DFT results

| Formula | Space group | Case | Method | Result |
|---|---|---|---|---|
| CH7P7O4 | Pc | at 3 GPa | rVV10 | unit-cell edge length a 3.681 Å; b-axis lattice constant 8.333 Å; unit-cell parameter c 15.84 Å; mass per unit volume 2.058 g/cm³; average nearest-neighbor distance 1.498 Å; shortest P nearest-neighbour distance 1.415 Å |
| BaAlBr₆ | Fm-3m, No. 225 | - | r2SCAN | unit-cell edge length a 11.31 Å; mass per unit volume 2.951 g/cm³; average nearest-neighbor distance 2.565 Å; shortest Br nearest-neighbour distance 2.477 Å; distance from bromine to the furthest atom in its first coordination sphere 2.477 Å |